Computed values

| crystal | symmetry | system | functional | remark | result |
|---|---|---|---|---|---|
| B2 TiZn | Pm-3m | - | r²SCAN | - | formation energy -0.23 eV per atom |
| (210) Co2Rh surface | Pnma | - | r²SCAN | - | work function φ 4.78 eV |
| MnCo7Al6 | R-3 | - | r²SCAN | - | magnetization M 0.37 μB/atom |
| Hf2Si | I4/mcm | (101) surface | r²SCAN | - | surface energy σ 2.32 J m⁻² |
| Ba5(BO3)3Cl | C2221 | - | DD-RSH-CAM with spin-orbit coupling | - | offset of the lowest direct gap above the band gap calculated with DD-RSH-CAM 0.11 eV |
| BeGeN2 | I-42d | - | r²SCAN | - | magnetization M 0.00 μB/atom |
| HfZr2Se4 | Pnnm | compare: mixture | RPBE against the same mixture relaxed again | - | RPBE formation energy with respect to the mixture of competing phases 67 meV/atom |
| LaY2Bi2SeF | P6_3/mmc | - | r²SCAN | - | formation energy -1.96 eV per atom |
| CsCN | R3m | (11-20) surface | r²SCAN | - | ionisation energy 6.01 eV |
| V4Pd21 | I4/m | - | r²SCAN | - | theoretical band gap 0.00 eV |
| BaCuScTe3 | Cmcm | - | r²SCAN+rVV10 | - | magnetization M 0.00 μB/atom |
| TiCrMnC | P4/nmm | - | r²SCAN | - | bulk modulus B 107 GPa |
| MoN12 | R-3 | - | r²SCAN | - | average volume per atom 17.8 Å³ per atom |
| PtSiO4 | Imma | - | r²SCAN | - | average volume per atom 12.5 Å³ per atom |
| Fe3AsO6 | R-3 | - | r²SCAN+U | - | magnetization M 0.00 μB/atom |
| ScRhB | P2/m | - | r²SCAN | the magnetic order is undecided | max. atomic moment 0.10 μB; magnetization 0.00 T; unsigned degree of spin polarisation at E_F 0.00 %; ferromagnetic stabilization energy relative to the lowest competing magnetic order 3 meV per magnetic atom |